Calculated properties

Pd2Al3Sn (Pn-3m, No. 224) | r2SCAN meta-GGA (remark: doubtful) | energy of mixing from PdAl2 and PdSn2 in the Fm-3m structure 13.11 meV/atom